Simulation summary

crystal & space group & case & functional & remark & result \\
\hline
LaTiO$_3$ (lanthanum titanium oxide) & P3m1 & - & revTPSS & doubtful: it includes the strain energy of another functional's geometry & formation energy from the elements -2.9 eV atom⁻¹ \\
CuBiSeTe & R-3m & - & r²SCAN+D3(BJ) & - & average volume per atom 27 Å3/atom \\
C$_{12}$H$_{12}$S$_4$ & P2$_1$/c & P = 4 GPa & LDA & - & calculated smallest direct gap 0.767 eV \\
Mo3Pt2 & P63/mmc & - & vdW-DF-C09 & - & density of states within about 0.2 eV of the Fermi energy 1.283 states/eV per atom \\
InGa5AsP5 & P3m1 & - & r2SCAN & - & calculated electronic band gap 0.8 eV \\
Mn4Ni5 & I4/mmm & +3% biaxial strain in the (001) plane, other dimensions held & PBEsol & not the ground state & net magnetization 1.6 μB per atom \\
Sc4TeSe5 & C2 & +1.2% uniaxial strain along [100] & HSE06 & - & calculated smallest direct gap 1.877 eV; direction-averaged hole mass m$_h$ (harmonic mean) 0.364 m_e; strain energy 0.787 meV/atom; uniaxial stress (tension positive) 0.872 GPa \\
K$_2$FeO$_2$F$_4$ & C2/m & - & r2SCAN & - & formation energy from the elements -2.0 eV atom⁻¹ \\
intermetallic TiMnCo$_2$ & P4/mmm & - & PBEsol & - & average volume per atom 12 Å3/atom \\
CsPdC$_2$N$_2$Br & I4/mmm & P = 8 GPa & PBEsol & - & average volume per atom 20 Å3/atom \\
Co3IrNi4 & P4/mmm & - & MACE-MPA-0 (machine-learned potential) & - & bulk modulus B 237 GPa \\
intermetallic YLu$_2$Sc$_3$Pd$_6$ & Immm & - & HSE06 & - & density of states within about 0.4 eV of the Fermi energy 0.501 states/eV per atom \\